First-principles data

## F diffusion along the (20-21)[1-210] symmetric tilt grain boundary in hcp Ru
r2SCAN results
remark: this method missed its lab check
migration barrier of the pair of substitutional F and a vacancy on Ru sites (along [1-210]): 1.59 eV
migration barrier of the pair of substitutional F and a vacancy on Ru sites (along [10-1-4]): 3.61 eV
migration barrier of the interstitial F (along [1-210]): 0.68 eV
migration barrier of the interstitial F (along [10-1-4]): 2.31 eV